{"compound": "tetragonal Pt2CuAl", "space_group": "P4/mmm, no. 123", "system": "Au_Cu defect, 1 in 8", "method": "hybrid DFT (HSE06)", "substitution energy [eV]": 0.85}
{"compound": "beta-GaSe", "space_group": "P63/mmc", "system": "Ge substituting for Se, 1 in 16", "method": "DFT (LDA)", "remark": "doubtful: it includes the strain energy of another functional's geometry", "substitution energy [eV]": 2.53}
{"compound": "tetragonal MgRu2Ge2", "space_group": "P4/mbm, no. 127", "system": "Au_Ru defect, 1 in 12", "method": "DFT (r2SCAN)", "substitution energy [eV]": 1.44}
{"compound": "orthorhombic Hf6In5Sb", "space_group": "Cmmm, no. 65", "system": "Tl_In defect (site 2 of 3), 1 in 15", "method": "DFT (PBEsol)", "substitution energy [eV]": 0.49}
{"compound": "TaAs", "space_group": "I41md", "system": "In substituting for Ta, 1 in 18", "method": "rev-vdW-DF2", "remark": "doubtful: it includes the strain energy of another functional's geometry", "substitution energy [eV]": 3.38}
{"compound": "Ni6Ga8Al", "space_group": "R-3", "system": "Zn substituting for Ga (6-fold site), 1 in 16", "method": "r²SCAN+rVV10", "substitution energy [eV]": 0.39}
{"compound": "monoclinic CdZn3S3Te", "space_group": "Cm, no. 8", "system": "P_S defect (site 3 of 3), 1 in 12", "method": "MACE-MPA-0 (machine-learned potential)", "substitution energy [eV]": 1.02}
{"compound": "rhombohedral RbK2Ag3Sb2", "space_group": "R-3m, no. 166", "system": "Au_Ag defect, 1 in 12", "method": "PET-OMat-S (machine-learned potential)", "substitution energy [eV]": -0.39}
{"compound": "orthorhombic La2Pd3ZnGe4", "space_group": "C222, no. 21", "system": "In_Ge defect (site 2 of 3), 1 in 12", "method": "DFT (r2SCAN)", "substitution energy [eV]": 0.25}
{"compound": "SrScPd2Al", "space_group": "I-4m2", "system": "Ga substituting for Al, 1 in 5", "method": "hybrid DFT (HSE06)", "substitution energy [eV]": -0.02}
{"compound": "orthorhombic ordered In0.25Al0.75N", "space_group": "Cmmm, no. 65", "system": "Cd_In defect, 1 in 4", "method": "DFT (r2SCAN)", "substitution energy [eV]": 2.09}
{"compound": "cubic Ca4Rh3H12", "space_group": "Im-3m, no. 229", "system": "N_H defect (1-fold site), 1 in 24", "method": "DFT (PBEsol)", "remark": "doubtful", "substitution energy [eV]": 0.69}
{"compound": "tetragonal Nb4Mo3Cr", "space_group": "P4/mmm, no. 123", "system": "Zr_Nb defect (8-fold site), 1 in 16", "method": "revTPSS", "remark": "doubtful: it includes the strain energy of another functional's geometry", "substitution energy [eV]": 0.42}
{"compound": "trigonal YPt6B2", "space_group": "P-31m, no. 162", "system": "C_B defect, 1 in 6", "method": "DFT (PBEsol)", "substitution energy [eV]": 2.33}
{"compound": "B11 TiAg", "space_group": "P4/nmm", "system": "Ta substituting for Ti, 1 in 16", "method": "DFT (r2SCAN)", "substitution energy [eV]": 0.53}
{"compound": "trigonal dimagnesium silicate (Mg2SiO4)", "space_group": "P-3m1, no. 164", "system": "As_Si defect, 1 in 6", "method": "PET-OMat-S (machine-learned potential)", "substitution energy [eV]": 6.07}
{"compound": "CaIrO4", "space_group": "P21/c", "system": "Pt substituting for Ir, 1 in 4", "method": "PET-OMat-S (machine-learned potential)", "substitution energy [eV]": 1.35}
{"compound": "trigonal Pt2Al3", "space_group": "P-3m1, no. 164", "system": "Sc_Pt defect, 1 in 18", "method": "OFR2", "remark": "doubtful: it includes the strain energy of another functional's geometry", "substitution energy [eV]": 3.73}
{"compound": "Zr3SSe5", "space_group": "P3m1", "system": "Y substituting for Zr (site 1 of 3), 1 in 12", "method": "rVV10", "remark": "doubtful", "substitution energy [eV]": -0.22}
{"compound": "Zn2Si2P3As", "space_group": "C2", "system": "Te substituting for As, 1 in 4", "method": "WC", "remark": "doubtful: it includes the strain energy of another functional's geometry", "substitution energy [eV]": 1.25}
{"compound": "tetragonal ScW2Al4", "space_group": "I4/mmm, no. 139", "system": "Sn_Al defect, 1 in 16", "method": "hybrid DFT (HSE06)", "remark": "doubtful: it includes the strain energy of another functional's geometry", "substitution energy [eV]": 1.07}
{"compound": "tetragonal CaCu2Al2", "space_group": "I4/mmm, no. 139", "system": "Ge_Al defect, 1 in 10", "method": "hybrid DFT (HSE06)", "substitution energy [eV]": -0.10}
{"compound": "kesterite CZGS", "system": "In_Zn defect, 1 in 4", "method": "PET-OMAD-S (machine-learned potential)", "substitution energy [eV]": 1.03}
{"compound": "tetragonal Zr2AuAg", "space_group": "I4/mmm, no. 139", "system": "Pt_Au defect, 1 in 8", "method": "DFT (r2SCAN)", "substitution energy [eV]": -0.81}
{"compound": "L21 NbRu2Al", "system": "Mn_Al defect, 1 in 8", "method": "DFT (PBEsol)", "substitution energy [eV]": 2.21}
{"compound": "Pd5Zn6", "space_group": "C2/m", "system": "Ni substituting for Pd (site 3 of 3), 1 in 15", "method": "MACE-MPA-0 (machine-learned potential)", "substitution energy [eV]": 0.78}
{"compound": "tetragonal NbIr4Al5", "space_group": "P4/mmm, no. 123", "system": "Sn_Al defect (site 3 of 3), 1 in 20", "method": "DFT (r2SCAN)", "substitution energy [eV]": 3.25}
{"compound": "monoclinic Si7C", "space_group": "Pm, no. 6", "system": "Mg_Si defect (site 2 of 7), 1 in 28", "method": "DFT (PBEsol)", "substitution energy [eV]": 0.83}
{"compound": "ζ′-Au5Sn", "system": "Pb_Sn defect, 1 in 4", "method": "OFR2", "remark": "doubtful: it includes the strain energy of another functional's geometry", "substitution energy [eV]": 0.32}
{"compound": "rhombohedral NaCd4As3", "space_group": "R-3m, no. 166", "system": "Ga_Cd defect (4-fold site), 1 in 16", "method": "PET-OMAD-S (machine-learned potential)", "substitution energy [eV]": 0.02}
{"compound": "monoclinic MgZn3SSe3", "space_group": "Cm, no. 8", "system": "Au_Mg defect, 1 in 4", "method": "DFT (PBEsol)", "substitution energy [eV]": 3.49}
{"compound": "Sr2SbSnAs", "space_group": "P-1", "system": "Ge substituting for As, 1 in 6", "method": "MACE-MPA-0+D3(BJ) (machine-learned potential)", "substitution energy [eV]": 1.46}